| formula | symmetry | theory | wavelength of the reflectance dip [nm] | dip reflectivity R_dip [%] |
|---|---|---|---|---|
| Sc₅Ru₄In | P4/mmm | r²SCAN | 470 | 41 |
| ScAuGa | Pnma | r²SCAN | 420 | 41 |
| Mg₂Hf₃Zn₂ | Cmmm | r²SCAN | 550 | 64 |
| Cu3Au2Zn3 | Pmmm | r²SCAN | 460 | 56 |
| CaLa₂Rh₂ | P4/mbm | r²SCAN | 550 | 52 |
| TaCoGa₅ | P4/mmm | r²SCAN | 400 | 44 |
| YScAgAu | F4̄3m | r²SCAN | 460 | 19 |
| CaYMgAl | P4mm | r²SCAN | 440 | 53 |
| PtAuAl2 | P4mm | r²SCAN | 460 | 45 |
| Ca₂Ga₃Ge | Pmm2 | r²SCAN | 410 | 41 |
| YMg₁₁Pd | C2/m | r²SCAN | 620 | 69 |
| CoIn₄ | Im3̄m | r²SCAN | 630 | 52 |